{"compound": "beta-Si3N4", "system": "magnesium–titanium defect pair (Mg_Si–Ti_Si), charge -1, spin 1/2, about C1 symmetry, nucleus: Si with 4 N at 1.73 to 1.74 Å, 3.33 Å from the atom with the most spin", "method": "DD-PBE0 on HSE06 geometries", "Voronoi spin population of the atom [electrons]": 0.000}
{"compound": "zincblende Si0.5Ge0.5", "system": "boron–fluorine defect pair (B_Si–F_i), an ordered alloy, charge -1, spin 1/2, about C3v symmetry, nucleus: Si with 4 Ge at 2.40 to 2.41 Å, 3.83 Å from the atom with the most spin, mean of 3 alike", "method": "HSE06", "remark": "this charge is never the stable one; probably depends on the cell's size", "Voronoi spin population of the atom [electrons]": 0.007, "l = 0 projected spin population in the atom's PAW sphere [electrons]": 0.001, "integrated p spin density inside the atomic PAW sphere [electrons]": -0.001, "integrated d spin density inside the atomic PAW sphere [electrons]": 0.001}
{"compound": "4H-SiC", "space_group": "P63mc", "system": "Al on Si's site next to Be on Si's site, 4H polytype, charge -1, spin 1, on the hexagonal site of Si and the hexagonal site of Si, about C1 symmetry, nucleus: Si with 4 C at 1.86 to 1.90 Å, 1.86 Å from the atom with the most spin", "method": "HSE06", "remark": "the ground state is unsure", "Voronoi spin population of the atom [electrons]": 0.006, "l = 0 projected spin population in the atom's PAW sphere [electrons]": -0.003, "integrated p spin density inside the atomic PAW sphere [electrons]": -0.005, "integrated d spin density inside the atomic PAW sphere [electrons]": 0.010}
{"compound": "GaP", "system": "niobium substitutional on gallium, charge +1, spin 1/2, about D2d symmetry, nucleus: P with 4 Ga at 2.35 to 2.36 Å, 5.96 Å from the atom with the most spin, mean of 8 alike", "method": "HSE06", "Voronoi spin population of the atom [electrons]": 0.003, "integrated p spin density inside the atomic PAW sphere [electrons]": 0.001}
{"compound": "Si", "system": "gold–chromium defect pair (Au_Si–Cr_i), charge 0, spin 3/2, about C3v symmetry, nucleus: Si with 4 Si at 2.36 to 2.42 Å and 1 Cr at 2.75 Å, 2.75 Å from the atom with the most spin, mean of 3 alike", "method": "PBEsol on HSE06 geometries", "remark": "may be spin-contaminated; sensitive to the k-mesh", "Voronoi spin population of the atom [electrons]": 0.052}
{"compound": "monoclinic HfO2", "system": "calcium–hydrogen defect pair (Ca_Hf–H_i), charge 0, spin 1/2, about C1 symmetry, nucleus: Ca with 1 H at 2.18 Å and 7 O at 2.21 to 2.48 Å, part of the defect, 2.48 Å from the atom with the most spin", "method": "DD-PBE0 on HSE06 geometries", "remark": "this charge is never the stable one", "Voronoi spin population of the atom [electrons]": 0.007}
{"compound": "Si2N2O", "space_group": "Cmc21", "system": "Al on Si's site next to B on Si's site, charge +1, spin 3/2, about C1 symmetry, nucleus: Si with 1 O at 1.60 Å and 3 N at 1.70 to 1.77 Å, 3.45 Å from the atom with the most spin", "method": "PBEsol on HSE06 geometries", "Voronoi spin population of the atom [electrons]": -0.001}
{"compound": "hexagonal La2O3", "space_group": "P-3m1", "system": "hafnium–vacancy defect pair (Hf_La–V_La), charge -3, spin 1/2, about C1 symmetry, nucleus: La with 7 O at 2.39 to 2.74 Å, 3.88 Å from the atom with the most spin", "method": "r2SCAN on HSE06 geometries", "remark": "not fully relaxed; probably depends on the cell's size", "Voronoi spin population of the atom [electrons]": 0.102}
{"compound": "monoclinic ZrO2", "space_group": "P21/c", "system": "Cl on O's site next to Y on Zr's site, charge -1, spin 1/2, on the O site with 3 Zr at a mean 2.09 Å, about C1 symmetry, nucleus: Zr with 7 O at 2.06 to 2.29 Å, 3.11 Å from the atom with the most spin", "method": "PBEsol on HSE06 geometries", "Voronoi spin population of the atom [electrons]": 0.166}
{"compound": "HfZrO4", "space_group": "Pc", "system": "Al on Zr's site next to N on O's site, polar orthorhombic phase, Hf and Zr in alternate (001) planes, charge +1, spin 1/2, on the O site with 1 Hf and 2 Zr at a mean 2.11 Å, about C1 symmetry, nucleus: Hf with 6 O at 2.03 to 2.20 Å and 1 N at 2.34 Å, 2.34 Å from the atom with the most spin", "method": "DD-PBE0 on HSE06 geometries", "Voronoi spin population of the atom [electrons]": -0.008}
{"compound": "GaN", "system": "gold substitutional on gallium, charge -1, spin 1/2, about C3v symmetry, nucleus: Au with 4 N at 2.15 to 2.22 Å, part of the defect and with the most spin", "method": "HSE06", "Voronoi spin population of the atom [electrons]": 0.417, "l = 0 projected spin population in the atom's PAW sphere [electrons]": -0.009, "integrated p spin density inside the atomic PAW sphere [electrons]": 0.041, "integrated d spin density inside the atomic PAW sphere [electrons]": 0.359}
{"compound": "alpha-Al2O3", "space_group": "R-3c", "system": "niobium substitutional on aluminum, charge 0, spin 1, about C3 symmetry, nucleus: Nb with 6 O at 2.04 to 2.13 Å, part of the defect and with the most spin", "method": "PBEsol on HSE06 geometries", "Voronoi spin population of the atom [electrons]": 1.441}
{"compound": "InP", "system": "platinum substitutional on indium, charge +1, spin 1, about Cs symmetry, nucleus: In with 4 P at 2.55 to 2.60 Å, 4.15 Å from the atom with the most spin, mean of 2 alike", "method": "r2SCAN on HSE06 geometries", "remark": "the ground state is unsure", "Voronoi spin population of the atom [electrons]": 0.019}
{"compound": "AlN", "system": "zinc–zirconium defect pair (Zn_Al–Zr_Al), charge -1, spin 1/2, about Cs symmetry, nucleus: Zr with 5 N at 1.99 to 2.70 Å, part of the defect and with the most spin", "method": "DD-PBE0 on HSE06 geometries", "Voronoi spin population of the atom [electrons]": 0.625}
{"compound": "zircon (ZrSiO4)", "system": "fluorine–fluorine defect pair (F_O–F_O), charge +1, spin 1/2, about C2 symmetry, nucleus: Si with 4 O at 1.61 to 1.63 Å, 3.6 Å from the atom with the most spin, mean of 2 alike", "method": "PBEsol on HSE06 geometries", "remark": "this charge is never the stable one", "Voronoi spin population of the atom [electrons]": 0.007}
{"compound": "rutile SnO2", "space_group": "P42/mnm", "system": "iridium substitutional on tin, charge +1, spin 1, about D2h symmetry, nucleus: Ir with 6 O at 1.94 to 1.97 Å, part of the defect and with the most spin", "method": "PBEsol on HSE06 geometries", "Voronoi spin population of the atom [electrons]": 1.040}